Calculated properties

compound; symmetry; case; theory; result
CdAl2SeTe3; P1; -1.5% [010] uniaxial strain; HSE06; calculated smallest direct gap 2.519 eV
LiZrIn6; P4/mmm; -; HSE06; calculated band gap 0.00 eV